DFT results

hydroxylated α-Al2O3(0001), with 15.3 bridging OH per nm², then modified (added HCl: 0.7 per nm²), recoil ejection of Cl from the surface, kick along the outward normal to the Cl atom, which has no covalent bonds to the surface and is outermost, 1.37 nm² cell at 0 K, one trajectory after a recoil of 6.084 eV / r²SCAN molecular dynamics / E_kin,⊥ of the Cl atom at 10.3 fs 5.51 eV / E_kin,⊥ of the Cl atom at 19.3 fs 4.85 eV / E_kin,⊥ of the Cl atom at 28.3 fs 4.33 eV / E_kin,⊥ of the Cl atom at 38.8 fs 3.86 eV / E_kin,⊥ of the Cl atom at 50.8 fs 3.45 eV